DFT results

Q: What does r2SCAN meta-GGA give for the (001) surface of YScCu (Pnma) (ending in Y over Cu)?
A: The E_surf is 1.35 J/m^2.

Task: estimate the r2SCAN meta-GGA result for corundum-type In₂O₃(0001) (No. 167) (outermost layer In, subsurface 3 O).
Answer: E_surf 1.36 J/m^2

Q: What does r2SCAN meta-GGA give for KO₃(101) (No. 140) (outermost layer O, subsurface O and K₂O₂)?
A: The E_surf is 0.22 J/m^2.

Q: What does r2SCAN meta-GGA give for CuAlTeSe(010) (No. 9) (outermost layer AlTeSe, subsurface Cu)?
A: The E_surf is 0.42 J/m^2.

Task: estimate the r2SCAN meta-GGA result for RbGd₂CuS₄(100) (No. 63) (outermost layer RbGd₂CuS₄, subsurface RbGd₂CuS₄).
Answer: E_surf 0.79 J/m^2

Q: What does r²SCAN+rVV10 give for MgHg₂Se₃(100) (No. 44) (outermost layer MgHg₂Se₃, subsurface MgHg₂Se₃)?
A: The E_surf is 0.41 J/m^2.

Task: estimate the r2SCAN meta-GGA result for Ti₄TaC₅(001) (No. 87) (outermost layer Ti₄TaC₅, subsurface Ti₄TaC₅).
Answer: E_surf 1.71 J/m^2

Q: What does r2SCAN meta-GGA give for Ti₂NiIr(110) (No. 225) (outermost layer Ti₂NiIr, subsurface Ti₂NiIr)?
A: The E_surf is 1.82 J/m^2.

Q: What does r2SCAN meta-GGA give for TlF₃(031) (No. 62) (outermost layer 0.5 F (out of 2 F), subsurface a half-occupied layer of F, 0.5 F (out of 2 F), a half-occupied layer of Tl, a half-occupied layer of Tl, 1.5 F (out of 2 F), a half-occupied layer of F, F, 1.5 F (out of 2 F) and Tl)?
A: The E_surf is 0.49 J/m^2.

Q: What does r2SCAN meta-GGA give for the (10-10) surface of Mn3Al10 (P63/mmc) (ending in 2 Al over 2 Al and Mn)?
A: The E_surf is 1.37 J/m^2.

Task: estimate the r2SCAN meta-GGA result for HfMnSb₂(101̄0) (No. 164) (outermost layer Sb, subsurface HfMn).
Answer: E_surf 0.94 J/m^2

Task: estimate the r²SCAN+rVV10 result for the (11-2) surface of BiCuO2 (P21/m) (ending in BiO over CuO).
Answer: E_surf 0.59 J/m^2

Q: What does r2SCAN meta-GGA give for SrPdF₄(100) (No. 140) (outermost layer 2 F, subsurface SrPd)?
A: The E_surf is 0.50 J/m^2.

Q: What does r2SCAN meta-GGA give for Sr₃Mg₂In(112̄0) (No. 164) (outermost layer Sr₃Mg₂In, subsurface Sr₃Mg₂In)?
A: The E_surf is 0.54 J/m^2.

Q: What does r2SCAN meta-GGA give for NiAs-type TiSb(0001) (outermost layer a half-occupied layer of Ti, subsurface Sb)?
A: The E_surf is 1.61 J/m^2.

Q: What does r2SCAN meta-GGA give for scheelite-type GdVO₄(101) (outermost layer Gd, subsurface O)?
A: The E_surf is 1.06 J/m^2.

Task: estimate the r2SCAN meta-GGA result for SmRhZn(001) (No. 62) (outermost layer Sm, subsurface Rh).
Answer: E_surf 1.41 J/m^2

Task: estimate the r²SCAN+U result for Ca₂CrVO₇(010) (No. 8) (outermost layer Ca, subsurface 2 O).
Answer: E_surf 0.73 J/m^2

Q: What does r2SCAN meta-GGA give for ZrGa(101) (No. 141) (outermost layer Zr, subsurface Ga and Zr)?
A: The E_surf is 2.18 J/m^2.

Q: What does r2SCAN meta-GGA give for MgSiP₂(110) (No. 33) (outermost layer MgP, subsurface Mg)?
A: The E_surf is 1.14 J/m^2.

Q: What does r²SCAN+rVV10 give for stannite Ag₂CdSnSe₄(001) (outermost layer a half-occupied layer of Ag, subsurface 2 Se)?
A: The E_surf is 0.32 J/m^2.

Task: estimate the r2SCAN meta-GGA result for LaAu₂(SO₄)₄(101̄) (No. 12) (outermost layer 2 O, subsurface 2 O, 2 O and 2 S).
Answer: E_surf 0.29 J/m^2

Q: What does r2SCAN meta-GGA give for SrB₄O₇(010) (No. 31) (outermost layer 2 O, subsurface 2 B and SrO)?
A: The E_surf is 0.92 J/m^2.

Q: What does r2SCAN meta-GGA give for Sc₂IrO₆(110) (No. 136) (outermost layer O, subsurface 2 O)?
A: The E_surf is 0.99 J/m^2.